DFT results

Crystal	System	Method	Remark	Result
atomic O adsorbed on aminated monoclinic HfO2(001), with 3.8 bridging NH2 and 3.8 bridging OH per nm²	adsorbate loading of 0.95 per nm²	RPBE-D3//r²SCAN+rVV10	not checked against measurements; the surface is metastable, as it has a lower form; at best metastable, as a reacted form is lower in r2SCAN+rVV10; a bond of the surface opens	adsorption energy (negative if bound) -3.06 eV; adsorption energy (against half a free O2 molecule) -0.17 eV
CF3COOH-adsorbed hydroxylated m-ZrO2 (-111) surface, 4.5 bridging OH groups/nm²	coverage 0.75 × 10¹⁴ cm⁻², molecular state	HSE06-D3//r²SCAN+rVV10	not checked against measurements; at best metastable, as a reacted form is lower in r2SCAN+rVV10; a bond of the surface opens	adsorption energy (negative if bound) -1.59 eV
ZrCl4 on clean Ni(111)	coverage 1.20 × 10¹⁴ cm⁻², molecular state	vdW-DF2	the same calculation in r2SCAN+rVV10 missed its lab check	adsorption energy (negative if bound) -0.84 eV
ZnEt2 adsorbed on bare α-Al2O3(0001)	coverage 0.73 × 10¹⁴ cm⁻², molecular state	HSE06-D3//r²SCAN+rVV10	not checked against measurements; at best metastable, as a reacted form is lower in r2SCAN+rVV10	adsorption energy (negative if bound) -2.33 eV
WOI3(ads) on Si-terminated WSi2(112), tetragonal phase	-	rev-vdW-DF2	this method missed its lab check; the surface itself rearranges; some starts fell apart, so it may be short-lived	adsorption energy (negative if bound) -3.79 eV; formation energy (against W(s), HI(g), H2O(g) and H2(g)) -4.22 eV
ZrCl4 on a free-standing WS2 monolayer	coverage 0.72 × 10¹⁴ cm⁻², molecular state	r²SCAN+rVV10	not checked against measurements	adsorption energy (negative if bound) -0.44 eV
BCl3 on a free-standing WSe2 monolayer	coverage 0.66 × 10¹⁴ cm⁻², molecular state	HSE06-D3//r²SCAN+rVV10	not checked against measurements	adsorption energy (negative if bound) -0.59 eV
atomic O adsorbed on β-Si3N4(0001) with 6.0 F and 6.0 NH per nm²	adsorbate loading of 0.67 per nm²	HSE06-D3//r²SCAN+rVV10	not checked against measurements; a bond of the surface opens	adsorption energy (negative if bound) -2.28 eV; adsorption energy (against half a free O2 molecule) 0.44 eV
W(CO)6/Si0.5Ge0.5(100) with OH bonded to the dimer Si and H bonded to the dimer Ge, alternating from side to side along the row	coverage 0.82 × 10¹⁴ cm⁻², molecular state	rev-vdW-DF2//r²SCAN+rVV10	not checked against measurements; one random arrangement of the alloy	adsorption energy (negative if bound) -0.51 eV
BH2N(CH3)2 adsorbed on the W (110) facet	-	optB88-vdW//rev-vdW-DF2	the same calculation in rev-vdW-DF2 missed its lab check	adsorption energy (negative if bound) -2.58 eV; formation energy (against BH3(g), NH3(g), CH4(g) and H2(g)) -2.38 eV
OH adsorbed on Si(111), with one CH3 on each top Si atom	coverage 0.87 per nm², intact	ωB97M-V//r²SCAN+rVV10	not checked against measurements; a bond of the surface opens	adsorption energy (negative if bound) -1.43 eV
NH3 on the bare dimer-reconstructed (100) surface of diamond, (2×1) with symmetric dimers	coverage 0.99 × 10¹⁴ cm⁻², molecular state	rev-vdW-DF2//r²SCAN+rVV10	the same calculation in r2SCAN+rVV10 missed its lab check	adsorption energy (negative if bound) -0.92 eV